Simulation summary

| compound | case | method | remark | result |
|---|---|---|---|---|
| amorphous 2:1:1 indium-gallium-zinc oxide | O atom (bonded to 2 Ga and 1 Zn; 2.66 Å from the defect) at interstitial H (charge -1; as H on metal; nearest metals Zn at 1.7 Å, Zn at 1.8 Å, In at 2.1 Å, In at 3.1 Å and In at 3.3 Å) | HSE06 on r2SCAN geometries | such values missed their lab check; a learned potential made the glass; usually not the lowest form at this charge | quadrupole coupling C_Q of ¹⁷O 5.45 MHz |
| one added water molecule (whole or as two hydroxyls) in amorphous In-Zn oxide (In:Zn = 1:1) | at a site beside a void where it rests at charge 0 as two hydroxyls, with O bonded to Zn at 1.99 Å, Zn at 2.10 Å, In at 2.30 Å, and O bonded to In at 2.15 Å, In at 2.23 Å, Fermi level at the conduction band minimum, against water vapour | r²SCAN | a learned potential made the glass; not checked against measurements, and a related check on crystals missed; without dispersion; one site in one model | formation energy (charge 0) -1.36 eV |
| hydroxylated m-ZrO2(-111) surface (4.5 bridging OH/nm²) | reaction O-H* + HfI4 → O-HfI3* + HI, slab cell with a surface area of 1.33 nm² | r2SCAN+rVV10 | not checked against measurements; other bonds change too | reaction energy (from the separated reactants to the adsorbed products) -2.19 eV; reaction energy (from the separated reactants to the separated products) -1.61 eV; desorption energy of the gaseous product 0.58 eV |
| a-SiO2 on a-InGaZnO4 | In atom (bonded to 4 O at 2.03 to 2.49 Å and 1 N at 2.09 Å; bonded to the added N; at the interface) at an O vacancy with added N (charge -1; 0.9 Å into the amorphous InGaZnO4 from the interface) in a stack | PBEsol ΔSCF on HSE06 geometries | atoms' shifts narrowly missed their lab check; one small model of the interface | core-level In 3d binding-energy shift (relative to the mean line inside the amorphous InGaZnO4 without the defect) -0.75 eV; initial-state part of the In 3d shift (relative to the mean line inside the amorphous InGaZnO4 without the defect) -0.90 eV; final-state (screening) part of the In 3d shift (relative to the mean line inside the amorphous InGaZnO4 without the defect) 0.15 eV |
| a shorted capacitor of polar (Pca21) Hf0.5Zr0.5O2 (001) between NiO2-ended LaNiO3(001) electrodes | 8 cation planes thick, ordered alloy, cubic perovskite LaNiO3 strained to fit the film, abrupt single-domain model, polarization counted from cubic fluorite | PBEsol with a finer k-mesh on r2SCAN+rVV10 geometries | the same calculation in r2SCAN+rVV10 missed its lab check; the electrode is strained by up to 6.2%; an electrode reconstructed; a band edge is near the Fermi level in r2SCAN+rVV10, so carriers may spill into the film; includes any change in the interface's bonding | change in the electron barrier on polarization switching (pointing away from the electrode minus toward it) 0.23 eV |
| SiO2/Si(001) interface with a nearby oxygen vacancy | 0.0 Å into the Si from interface 1, total charge 0, reaction: Si-Si + HF → Si-F + H-Si | HISS | one path at one site in one model; an end point may not be fully relaxed; the path dips below its end; the reactants have a lower arrangement; not checked against measurements | reaction energy (final less initial state) -0.20 eV |
| free-standing (001) slab of tetragonal (P42/nmc) HfO2 with 8 cation layers | indices defined for lattice constants 3.6, 3.6, 5.2 Å, nothing adsorbed | HSE06 on r2SCAN+rVV10 geometries | this method missed its lab check; the k-mesh can miss a band edge | ionisation energy (from the bulk band edge, mean of both faces) 9.09 eV |
| one added water molecule (whole or as two hydroxyls) in amorphous Ga-Zn oxide (Ga:Zn = 1:5) | averaged over sites neighbouring voids | HSE06 | a learned potential made the glass; not checked against measurements, and a related check on crystals missed | energy as two hydroxyls less that as the whole molecule -0.72 eV |
| anatase TiO2 with 2 Ga for Ti and 2 Sb for Ti in 8 formula units | lowest arrangement found, stress-free | PBEsol | the same calculation in r2SCAN+rVV10 missed its lab check; these methods wrongly put other TiO2 phases below rutile | energy relative to the rutile phase 108.6 meV per formula unit |
| wurtzite Al0.75Sc0.25N with Zr on 6.25% of the cation sites and compensating vacancies on 2.08% of the cation sites | (0001) film at +3% biaxial strain, one quasi-random Al32Sc12Zr3N48 cell | r²SCAN | not checked against measurements | longitudinal sound speed along c at open circuit 8.17 km/s |
| aqueous cleavage of the Sb-O bond of Sb(OH)2-OSb(OH)2 (a cluster model of the native oxide of a III-V compound of Sb) by HCl | 1 M pre-complexed etchant, +3 explicit H2O, associative route | PBE0-D3(BJ)/SMD//B3LYP-D4 | this method missed its lab check | Gibbs energy barrier at 25 °C (largest rise from the reactants or any minimum reached first, even off the path) 22.1 kJ/mol; log10 of the Eyring rate per bond in s⁻¹ (25 °C, 1 mol/L of preassociated etchant) 8.9 |
| borosilicate glass with four B to 15 Si (modelled as Si30B8O72) | reaction B-O + NH3 → B-NH2 + H-O of one molecule with one B-O bond, at one 1.37 Å bond picked for a low product, with the attacked B bonded to 3 O, and the leaving O to 2 B at an angle of 130° to the bond | transition-state theory on r2SCAN+rVV10 | not checked against measurements; the glass is a bond-switching model; may be several orders of magnitude too high; no tunnelling or back reaction | log10 of the rate constant in s⁻¹ (once the molecule is beside the bond, 25 °C) -8.7; log10 of the rate per bond in s⁻¹ (in equilibrium with the gas at 1 bar, 25 °C) -8.7 |
| short-circuited Pt(111)/wurtzite Al0.67Sc0.33N(0001)/Pt(111) capacitor | 8 cation planes thick, ordered alloy with zigzag chains of the rarer cation, fcc Pt strained to fit the film, abrupt single-domain model, with Mg in place of all the outermost cations at its top interface, polarized toward the top interface, polarity named as it started, at the interface that the polarization points toward | r2SCAN+rVV10 | not checked against measurements; the film didn't stay uniform, so its phase and any polarization are only the starting ones; the film reconstructed here | areal density of contacts from the film's N to the electrode's Pt 10.9 per nm²; shortest length of contacts from the film's N to the electrode's Pt 2.08 Å; mean length of contacts from the film's N to the electrode's Pt 2.08 Å; areal density of contacts from the film's Mg to the electrode's Pt 25.3 per nm²; shortest length of contacts from the film's Mg to the electrode's Pt 2.64 Å; mean length of contacts from the film's Mg to the electrode's Pt 2.91 Å |
| gas-phase DEA pathway of SiF(SH) with SiF⁻ as the ionic fragment and SH as the neutral fragment | - | ωB97M-V//ωB97X-D3(BJ) | not checked against measurements | thermochemical threshold energy at 0 K 3.06 eV |
| Si(100)-(2×1), with one Cl on each dimer atom | etch step (*Ge)(*Si)SiCl2 + Cl2(g) → (*Si)SiCl3 + *GeCl (Cl2 breaking the Si-Ge back bond; once the site has reacted with 1 Cl2; Ge in place of one of the site's Si neighbours), 1.18 nm² cell | r2SCAN+rVV10 | includes the strain of a crowded layer | length of the new Si-Cl bond in the product 2.08 Å; length of the new Ge-Cl bond in the product 2.26 Å |
| monoclinic (P21/c) HfO2 with Gd on 12.5% of the cation sites and compensating vacancies on 3.12% of the O sites | clamped to the polar phase's (111) plane at +2% biaxial strain, in its own lowest orientation, one quasi-random Hf28Gd4O62 cell | r2SCAN+rVV10 | - | volume per cation site 34.19 Å³; mean in-plane stress (positive if tensile) -2.2 GPa |